* SrCu2O2 (I4_1/amd, tetragonal), B-on-Cu substitution, 1-in-12 replacement: HSE06 hybrid DFT ΔE_sub -0.33 eV
* FeCoPt4Ni2 (I4/mmm), (100) surface, 3.8 Å film: DFT (PBEsol) vacuum work function 5.37 eV
* Ag2Cu3NiSn2 (Pm), neutral Ni vacancy, 32-atom cell, from the pure elements: HSE06 hybrid DFT (remark: doubtful: it includes the strain energy of another functional's geometry) defect formation enthalpy ΔH_f 0.61 eV
* (110) Mg5AgIn4 surface (P4/mmm, tetragonal), 6.9 Å thick film: DFT-LDA (remark: doubtful: it includes the strain energy of another functional's geometry) surface energy γ 0.87 J/m²
* TaV5Rh2 (P-4m2, tetragonal): HSE06 hybrid DFT near-Fermi-level density of states (DOS, window half-width ≈ 0.4 eV) 0.555 states/eV per atom
* CuAu3In8 (P422, tetragonal): PET-MAD-S 1.6 (machine-learned potential) highest Γ-point phonon frequency of the simulation cell 153.5 cm-1, energy relative to the composition-weighted average of AuIn2 and CuIn2 in their I4/mcm forms 0.449 meV/atom
* Ge2SSe3 (Cm, monoclinic), Te-on-Se substitution (site 3 of 3), Te doping level: 16.7%: r2SCAN+D3(BJ) lattice parameter along the a axis 11.07 Å, length of lattice vector b 6.114 Å, c-axis lattice parameter 6.263 Å, average distance from the dopant site to its 2 nearest neighbors 2.569 Å, volume change per atom 3.256 %
* Ca2ScO3, thin film exposing the (001) face, roughly 10 Å in thickness, a {110} face of the cubic parent, outermost calcium substituted with strontium: vdW-DF-cx vacuum work function 3.23 eV
* Sn4S5 (I4/m, tetragonal): DFT (PBEsol) near-Fermi-level density of states (DOS, window half-width ≈ 0.4 eV) 0.393 states/eV per atom
* zinc-blende BePo: DFT (PBEsol) speed of sound (longitudinal, polycrystalline) 3.604 km s⁻¹, shear sound speed (polycrystalline) 2.117 km s⁻¹, Θ_D (elastic) 240.1 K
* La4PdRh3 (Cm): MACE-MPA-0 (machine-learned potential) shear sound speed (polycrystalline) 1.495 km s⁻¹, Θ_D (elastic) 173.1 K
* TiVMoCo (P4mm, tetragonal): MACE-MPA-0 (machine-learned potential) B_0 203 GPa
* YGaAl6N8 (P-42m, tetragonal), neutral N-site vacancy (next to 3 Al and 1 Ga), calculated in a cell of 32 atoms: DFT (PBEsol) (remark: doubtful: the moment doesn't fit the electron count, so bands are partly filled on this k-mesh) total spin moment per cell 0.728 Bohr magnetons, maximum local spin moment 0.044 Bohr magnetons
* Cd2Zn3Te5 (R3m), neutral Cd-on-Te antisite (site 3 of 5), 40-atom cell, from the pure elements: HSE06 hybrid DFT (remark: doubtful: it includes the strain energy of another functional's geometry) defect formation enthalpy ΔH_f 3.47 eV
* (110) RbHgF2Br surface (P2_1/m, monoclinic), 3.9 Å thick film: HSE06 hybrid DFT calculated smallest valence-to-conduction band gap at the same k-point 4.487 eV
* In5AlAs6 (P3m1, trigonal), neutral Al on the As site (site 4 of 6), calculated in a cell of 36 atoms: DFT (PBEsol) (remark: doubtful) total spin moment per cell 0.111 Bohr magnetons, maximum local spin moment 0.006 Bohr magnetons
* Zr2Ir2CoNiAl2 (P-4m2, tetragonal): WC mean atomic volume 14.9 Å³/atom
* InGa2B2P5 (R3m), Ge substituting for P (site 5 of 5), 1 in 15: HSE06 hybrid DFT calculated gap between the highest occupied and lowest unoccupied levels 0.000 eV
* FeCo4Pd3B8 (P1, triclinic): DFT (PBEsol) mean atomic volume 8.5 Å³/atom
* Ta3NbPt8 (Immm, orthorhombic): HSE06 hybrid DFT calculated band gap E_g 0.00 eV
* (110) ZrNbO4 surface (I4_1md, tetragonal), 7.2 Å thick film: DFT (PBEsol) near-Fermi-level density of states (DOS, window half-width ≈ 0.2 eV) 0.287 states/eV per atom
* Hf2S3Se (P2_1/m, monoclinic): r2SCAN+D3(BJ) calculated band gap E_g 1.16 eV
* (010) Ti3Ir surface (Immm, orthorhombic), 6.6 Å thick film: r2SCAN meta-GGA vacuum work function 4.46 eV
* (100) Ag2SnTe3 surface (Cmc2_1, orthorhombic), 6.7 Å thick film: r2SCAN meta-GGA valence band maximum below the vacuum level 5.37 eV